Crystal, Symmetry, System, Functional, Remark, Result
reaction Ni(dmap)* → Ni* + dmap* on Al/Ni-terminated NiAl(110) precovered with 5.3 Al(CH3) per nm², -, "0.94 nm² cell, dmap: 1-dimethylamino-2-propoxide", r2SCAN+rVV10//rev-vdW-DF2, the same calculation in rev-vdW-DF2 missed its lab check on clean surfaces' barriers; the saddle has no imaginary mode on a rigid slab; a lower path may have been missed; DFT didn't follow the whole path, transition-state energy relative to the adsorbed reactant 0.57 eV
Be atom inserted into amorphous Ta50C25N25, -, "geometry-optimized from the largest cavities, site average", r²SCAN, this method missed its lab check; a learned potential made the glass; the glass settled further at some sites; single hops understate the barrier to diffusion, energy barrier of the most facile single hop 1.30 eV
amorphous In-Ga-Zn-O (In:Ga:Zn = 2:1:3), -, "O atom (bonded to 1 In, 1 Ga and 1 Zn; 3.94 Å from the defect) at an O vacancy (charge 0; the missing O was bonded to 1 In and 2 Zn; nearest metals Zn at 1.2 Å, In at 1.8 Å, Zn at 2.5 Å, Zn at 3.3 Å and Zn at 3.3 Å)", r²SCAN, not checked against measurements; a learned potential made the glass; with the core hole its sign may differ, "O 1s BE shift (initial state only) vs. mean O BE of the defect-free film -0.03 eV; O 1s binding energy shift without final-state effects, relative to the same atom in the absence of the defect 0.01 eV"
otherwise hydrogen-terminated Si(110) surface, -, "band of the antisymmetric B-H stretch of BH2 bonded to Ge (one mode per cell) at the reacting site after the step BH3(g) → BH2* + H* (at two bonded surface atoms (bare Ge and bare Ge)), cell covering 1.3 square nanometres", rev-vdW-DF2, not checked against measurements; the product may have lower forms, IR intensity per cell with the field normal to the surface 1.9 km/mol
fourth first-order saddle point for hydrolytic rupture of the Si-O bond of the Si(OH)F2-OSiH3 cluster (a model of SiO2) in aqueous solution, -, "1 further explicit water, in pure water, associative path; at this point: Si-O breaks", B3LYP-D4/C-PCM, -, r(Si–O_leaving) 2.296 Å; imag. freq. (abs. value) 101 cm^-1
α-Al2O3, R-3c, "La on Al's site next to interstitial Cu, charge 0, spin 1/2, about C1 symmetry", r2SCAN on HSE06 geometries, this charge is never the stable one, total spin population on the Al atoms 0.21 electrons; total spin population on the Cu atoms 0.27 electrons; total spin population on the La atoms 0.10 electrons; total spin population on the O atoms 0.41 electrons
gas-phase ion-pair formation e⁻ + La(tBu)Cl2 → La(tBu)Cl⁺ (rearranged) + Cl⁻ + e⁻, -, -, CCSD(T)//ωB97X-D3(BJ), not checked against measurements, thermodynamic threshold (T = 0 K) 6.90 eV
"indium zinc oxide (amorphous, 2 In per 1 Zn)", -, "Zn atom (bonded to 4 O at 1.90 to 2.19 Å), melt-quench model no. 3, without defects", HSE06 on r2SCAN geometries, such values missed their lab check; a learned potential made the glass, electric quadrupole interaction constant C_Q(⁶⁷Zn) 29.3 MHz